Computed values

## ordered Mg0.5Zn0.5S0.75Se0.25 (space group R3m), Cu_{Zn} (next to 4 S), 1 in 8
DFT (r2SCAN) results
net spin moment of the cell: 1 μB
largest spin moment on one atom: 0.428 μB

## Ag1 Cs4 I3 (space group Cmmm), Te_{I} (site 2 of 2), 1 in 12
r²SCAN+D4 results
net spin moment of the cell: 1 μB
largest spin moment on one atom: 0.549 μB

## Sn4Si4C5Ge3 (space group P1), Fe substituting for Si (site 2 of 4), 1 in 8
v2-sregTM results
remark: doubtful
net spin moment of the cell: 1.98 μB

## ScIn2Ga3N6 (space group P3m1), Ge substituting for N (next to 3 Ga and 1 Sc), 1 in 24
EV93 results
remark: doubtful
net spin moment of the cell: 0.009 μB
largest spin moment on one atom: 0.001 μB

## RbScCr2O8 (space group C2/m), neutral Sc vacancy, 48-atom cell
TASK results
remark: doubtful: the cell, or its vacuum, may be too small for this result
net spin moment of the cell: 0.998 μB
largest spin moment on one atom: 0.112 μB

## Cs1 H6 K1 Si1 (space group F-43m), In_{Si}, 1 in 8
DFT (r2SCAN) results
net spin moment of the cell: 1 μB
largest spin moment on one atom: 0.118 μB

## O5 Ta2 (space group Pmmn), Al_{Ta}, 25% Al
DFT (LDA) results
net spin moment of the cell: 1.987 μB
largest spin moment on one atom: 0.832 μB

## tungsten vanadium rhenium sulfide W2VReS8 (space group Imm2), neutral Re on the S site (site 4 of 4), 24-atom cell
r²SCAN+rVV10 results
net spin moment of the cell: 3 μB
largest spin moment on one atom: 2.421 μB

## wurtzite-derived BeSiN2, Ag_{Si}, 1 in 8
DFT (r2SCAN) results
remark: doubtful: the cell isn't fully relaxed
net spin moment of the cell: 3 μB
largest spin moment on one atom: 0.524 μB

## tetragonal perovskite KNbO3, Cr_{Nb}, 16.7% Cr
LDA+U results
net spin moment of the cell: 1 μB
largest spin moment on one atom: 1.223 μB

## 3R-CuInO2, Ag_{In}, 1 in 7
PBEsol+D3(BJ) results
net spin moment of the cell: 2 μB
largest spin moment on one atom: 0.461 μB

## Ga1 N1 O2 Zn2 (space group Cmc21), Pb_{Ga}, 1 in 6
DFT (r2SCAN) results
remark: doubtful
net spin moment of the cell: 0.926 μB

## CaFeTeO6 (space group P312), neutral H interstitial, 27-atom cell
DFT-PBEsol results
net spin moment of the cell: 5 μB
largest spin moment on one atom: 1.517 μB

## F1 Na1 Ni1 O4 S1 (space group C2/c), neutral v_{F}, 32-atom cell
DFT (r2SCAN) results
remark: not the ground state
net spin moment of the cell: 7 μB
largest spin moment on one atom: 1.726 μB

## AgNCO (space group R-3), Cd substituting for Ag, 8.33% Cd
r²SCAN+rVV10 results
net spin moment of the cell: 1 μB
largest spin moment on one atom: 0.166 μB

## stannite Cu2ZnGeSe4 (space group I-42m), Cr substituting for Cu, 1 in 8
DFT-PBEsol results
remark: doubtful: the moment doesn't fit the electron count, so bands are partly filled on this k-mesh
net spin moment of the cell: 4.63 μB
largest spin moment on one atom: 3.356 μB

## K2Li4AsSb (space group Pmm2), Ba substituting for K (site 2 of 2), 1 in 8
DFT (r2SCAN) results
net spin moment of the cell: 0.926 μB
largest spin moment on one atom: 0.172 μB

## ordered GaP0.75As0.25 (space group P2221), Ge_{As}, 1 in 4
hybrid DFT (HSE06) results
remark: doubtful
net spin moment of the cell: 0.000 μB
largest spin moment on one atom: 0.000 μB

## Br5 Cl1 Cs2 Ta1 (space group I4mm), vanadium on the tantalum site, 1 in 4
DFT (r2SCAN) results
net spin moment of the cell: 4 μB

## Cu2O3 (space group Cmmm), Zn substituting for Cu (site 2 of 3), 1 in 12
hybrid DFT (HSE06) results
net spin moment of the cell: 8.95 μB
largest spin moment on one atom: 1.059 μB

## As2 Cd1 (space group I4122), Re_{Cd}, 1 in 8
PBEsol+SOC results
remark: doubtful
net spin moment of the cell: 0.362 μB
largest spin moment on one atom: 0.197 μB
largest orbital moment on one atom, in size: 0.012 μB

## rhombohedral LaAlO3 (space group R-3c), Re substituting for Al, 1 in 8
PBEsol+SOC results
remark: doubtful: the moment doesn't fit the electron count, so bands are partly filled on this k-mesh
net spin moment of the cell: 1.888 μB
largest spin moment on one atom: 1.402 μB
largest orbital moment on one atom, in size: 0.096 μB

## HfO2 (space group Pca21), H substituting for O (4-fold site), 6.25% H
BEEF-vdW results
net spin moment of the cell: 0.999 μB
largest spin moment on one atom: 0.191 μB

## Ac2 Mn1 O2 Se2 (space group P-1), neutral v_{Se}, 28-atom cell
HLE17 results
net spin moment of the cell: 0.003 μB
largest spin moment on one atom: 4.541 μB